First-principles data

When Bi2Te2Se (P21/m) is calculated with r²SCAN and r²SCAN+rVV10, the highest polar longitudinal optical phonon frequency is 167 cm⁻¹.
We ran r²SCAN on Al1 O6 Sc1 Te1 (P-31c) and found that its highest polar longitudinal optical phonon frequency is 799 cm⁻¹.
We ran r²SCAN and r²SCAN+rVV10 on Mo2 S3 Te1 (P3m1) and found that its highest polar longitudinal optical phonon frequency is 457 cm⁻¹.
When H4 Pt1 Rb2 (P4_2/mnm) is calculated with r²SCAN, the highest polar longitudinal optical phonon frequency is 1732 cm⁻¹.